Calculated properties

Crystal; Symmetry; Case; Theory; Specific surface energy [J/m^2]
B2IrV2 (110) surface; #58; -; DFT-PBEsol; 3.39
YIrSi; Pnma; (101) surface; r2SCAN+rVV10; 1.54